First-principles data

## α-cristobalite SiO₂(101) surface with 4.9 single silanol groups/nm², reaction O-W(NtBu)2(NMe2)* + H2O → O-W(NtBu)(NHtBu)(NMe2)(OH)* (addition across a double bond; following O-H* + W(NtBu)2(NMe2)2 → O-W(NtBu)2(NMe2)* + HNMe2; the grafted W is bonded to one O of the surface), simulation box cross-sectional area: 1.63 nm2
r²SCAN+rVV10 results
remark: charges from the smooth valence density
Bader partial charge q of the W reaction center in the transition state: 2.61 e
Bader partial charge q of the N reaction center in the transition state: -1.28 e